First-principles data

Mn2Ir3Ge in P63/mmc, no. 194 was studied in GGA-PBEsol (remark: not the ground state), where its net magnetic moment μ equals 1.40 Bohr magnetons per atom.
Rb2AgF5 in P4/mmm, no. 123 (under uniaxial strain of -1% in the [100] direction) was studied in HSE06 hybrid DFT (remark: doubtful), where its computed Eg equals 0.45 eV.
Within SevenNet-0 (machine-learned potential), Zn7Ni in Fm-3m, no. 225 is found to have an isotropic aggregate VP of 3.812 km s⁻¹, a polycrystalline shear wave velocity of 1.098 km s⁻¹ and a Debye characteristic temperature from elastic data of 155.1 K.
SrCoGaO6 in P312, no. 149 (with the lattice vectors of SrIrGaO6) was studied in r2SCAN meta-GGA, where its net magnetic moment μ equals 0.44 Bohr magnetons per atom.